4H-silicon carbide, O dopant on a C site next to F in an interstitial position, 4H polytype, charge 0, Cs symmetry, atom: the defect's F, with 2 Si and 1 O as neighbours by DFT (r2SCAN) (remark: may depend on the cell's size and k-points) → highest local vibrational mode (LVM) frequency with only this atom allowed to move 531 cm⁻¹, second-highest vibrational wavenumber from the single-atom partial Hessian (all other atoms frozen) 424 cm⁻¹, ν̃_E (softest axis, all other atoms fixed) 273 cm⁻¹
niobium (110) surface, bare before adsorption, with 1.1 × 10¹⁴ Br atoms/cm² adsorbed, reaction Br(g) → Br(surface), 0.92 nm² supercell by rev-vdW-DF2//r2SCAN+rVV10 (remark: r2SCAN+rVV10 missed its lab check) → average reaction energy from zero to this coverage -4.43 eV
O vacancy–F complex in the interface region of SiO2 on Si(001), model no. 2, in the silicon, 0.8 Å away from interface 1 by DFT (r2SCAN) (remark: one site in one model; not checked against measurements) → defect passivation energy with chemical potentials set by F2 molecules (Fermi energy at Si midgap, negative if exothermic) -3.25 eV, ΔE_pass (from HF, 1/2 H2 released, EF at Si midgap, negative if exothermic) -0.44 eV
zinc-blende gallium arsenide (space group F-43m, No. 216), Zn dopant on a Ga site next to an As vacancy, charge -1, spin 1/2, about Cs symmetry, nucleus: Ga with 4 As at 2.45 to 2.46 Å, 4.14 Å from the atom with the most spin, mean of 2 alike by DD-PBE0 on HSE06 geometries (remark: this charge is never the stable one) → Voronoi spin population of the atom 0.028 electrons
gaseous Ta(NtBu)(OH)3, name: (tert-butylimido)trihydroxotantalum by binary-encounter-Bethe (BEB) theory on G0W0 levels//ωB97X-D3(BJ) (remark: not checked against measurements) → electron-impact total ionization cross section (TICS) at 10 eV 0.196 Å², electron-impact total ionization cross section (TICS) at 12 eV 0.796 Å², electron-impact total ionization cross section (TICS) at 15 eV 3.29 Å², electron-impact total ionization cross section (TICS) at 20 eV 8.70 Å², electron-impact total ionization cross section (TICS) at 30 eV 16.4 Å², electron-impact total ionization cross section (TICS) at 50 eV 23.0 Å²
O-vacancy defect with H and F added, near the a-HfO2/a-SiO2 heterointerface, 0.3 angstroms inside the HfO2 (amorphous) from interface 1 by hybrid DFT (HSE06) (remark: one site in one model) → net spin magnetic moment in charge state 0 0.00 μ_B
carbon (space group Fd-3m, No. 227), Be at a substitutional site next to S at a substitutional site, charge -1, spin 1/2, about Cs symmetry, nucleus: Be with 3 C at 1.61 Å and 1 S at 1.76 Å, part of the defect, 1.76 Å from the atom with the most spin by PBEsol on HSE06 geometries → A_iso(⁹Be) 0.76 MHz, ⁹Be anisotropic hyperfine parameter b (A∥ = a + 2b) -0.28 MHz, ⁹Be nuclear quadrupolar coupling constant CQ 1.70 MHz, Voronoi spin population of the atom 0.006 electrons
(2×1)-reconstructed Si(100) surface with each dimer atom capped by a single H, band of the bend of SiH bonded to three Si (2 modes per cell) at the reacting site before the step Si-H* + AlMe3 → Si-AlMe2* + CH4, 1.2 nm² surface cell by DFT (PBEsol) (remark: not checked against measurements) → infrared intensity I⊥ (per cell, field perpendicular to the surface plane) 0.1 km/mol
wurtzite ZnO (space group P63mc), Os on Zn's site, charge +1, spin 3/2, about Cs symmetry, nucleus: Os with 5 O at 1.96 to 2.25 Å, part of the defect and with the most spin by DD-PBE0 on HSE06 geometries (remark: transition-metal guests' couplings missed their lab check; the ground state is unsure; much of the isotropic part may be the PAW potential's error; the PAW potential made test molecules' isotropic parts too large; the orbital term is left out, and may be large; the isotropic part lacks core polarization) → A_iso(¹⁸⁹Os) -2.70 MHz
reaction Rh(EtCp)(chd)* → Rh(EtCp)* + chd* on Rh(211) precovered with 7.9 NH per nm², 1.78 nm² cell, chd: 1,3-cyclohexadiene by harmonic transition-state theory on optB88-vdW//rev-vdW-DF2 (remark: the same calculation in rev-vdW-DF2 missed its lab check on clean surfaces' barriers; may be too fast, as any rise to the separated fragments isn't counted) → log10(kf/s⁻¹) at 200 °C 2.5, log10(kf/s⁻¹) at 300 °C 4.1, log10(kf/s⁻¹) at 400 °C 5.2
amorphous multicomponent oxide with In, Ga and Zn cations in a mole ratio of 3:2:1, In atom (bonded to 5 O; 2.83 Å from the defect) at interstitial H (charge -1; as H on metal; nearest metals Zn at 1.6 Å, In at 1.9 Å, In at 2.8 Å, Ga at 3.1 Å and In at 3.4 Å) by DFT (r2SCAN) (remark: such values missed their lab check, which had only other elements; a learned potential made the glass; usually not the lowest form at this charge; includes a lasting rearrangement of the glass) → ¹¹⁵In nuclear quadrupole coupling constant (C_Q) 252 MHz, EFG tensor asymmetry 0.46
copper dialuminide (space group I4/mcm, No. 140), random substitution of aluminum by tin, defect-to-lattice-site ratio 24.8:100, corresponding to 37% of the aluminum positions by r2SCAN on PBEsol geometries → approximate relative contribution of copper to the PDOS at EF 38 %, approximate relative contribution of aluminum to the PDOS at EF 20 %, approximate relative contribution of tin to the PDOS at EF 42 %